trigonal TaPt2SSe5 (P3m1), (0001) in-plane biaxial strain of +0.8% | DFT-LDA | mean density of states in a window of roughly ±0.2 eV centred on E_F: 0.291 states/eV per atom
La3CSn (Pm-3m) | GGA-PBEsol | mean density of states in a window of roughly ±0.2 eV centred on E_F: 0.546 states/eV per atom | orientationally averaged unscreened plasma frequency: 2.851 eV | ⟨ρλ⟩ (orientational average): 25.93 10⁻¹⁶ Ω m²
tetragonal CoNi2Ga (P4/mmm), uniaxial strain ε = -2% along [001] | PBEsol+SOC | mean density of states in a window of roughly ±0.2 eV centred on E_F: 1.243 states/eV per atom | maximum site-projected spin moment: 1.351 μB | largest orbital moment magnitude on any atom: 0.108 μB
tetragonal TiZr2Zn3 (P4/mmm) | GGA-PBEsol | mean density of states in a window of roughly ±0.2 eV centred on E_F: 0.330 states/eV per atom | modulus of rigidity (Hill average): 52.44 GPa | Young's modulus (Voigt–Reuss–Hill average): 137.4 GPa | C11: 153.5 GPa | C12: 100.6 GPa | C13: 106.0 GPa
orthorhombic platinum monoboride (Pnma), using the NiB cell parameters | HISS | mean density of states in a window of roughly ±0.2 eV centred on E_F: 0.175 states/eV per atom
tetragonal BaCu2P2 (P4/nmm) | HSE | mean density of states in a window of roughly ±0.2 eV centred on E_F: 0.318 states/eV per atom | modulus of rigidity (Hill average): 45.38 GPa | Young's modulus (Voigt–Reuss–Hill average): 114.2 GPa | C11: 125.0 GPa | C12: 63.13 GPa | C13: 54.56 GPa
trigonal WNbMo4 (P-3m1) | HISS (remark: doubtful) | mean density of states in a window of roughly ±0.2 eV centred on E_F: 0.382 states/eV per atom
hexagonal AgCu2Pt (P-6m2) | TPSS | mean density of states in a window of roughly ±0.2 eV centred on E_F: 0.352 states/eV per atom | average v_F: 8.748 10⁵ m/s
C15 NbCr2 (Fd-3m) | DFT-LDA | mean density of states in a window of roughly ±0.2 eV centred on E_F: 1.181 states/eV per atom
WMo2 (P4/mmm), on the lattice of TaMo2 | HISS | mean density of states in a window of roughly ±0.2 eV centred on E_F: 0.363 states/eV per atom
orthorhombic AgYAl4 (Immm), using the MgYAl4 cell parameters | HSE | mean density of states in a window of roughly ±0.2 eV centred on E_F: 0.364 states/eV per atom
trigonal Ba2AlAu (P3m1), using the Ba2MgAu cell parameters | HSE | mean density of states in a window of roughly ±0.2 eV centred on E_F: 0.981 states/eV per atom | average v_F: 3.104 10⁵ m/s
monoclinic Ti2Pt3 (C2/m) | r²SCAN | mean density of states in a window of roughly ±0.2 eV centred on E_F: 0.802 states/eV per atom
trigonal RbLiHgF6 (P312), using the KLiHgF6 cell parameters | M11-L | mean density of states in a window of roughly ±0.2 eV centred on E_F: 1.071 states/eV per atom
tetragonal NiSn4 (I4/mmm) | HSE | mean density of states in a window of roughly ±0.2 eV centred on E_F: 0.399 states/eV per atom
orthorhombic niobium (Fddd), at a pressure of 9 GPa | GGA-PBEsol | mean density of states in a window of roughly ±0.2 eV centred on E_F: 1.044 states/eV per atom | average v_F: 5.955 10⁵ m/s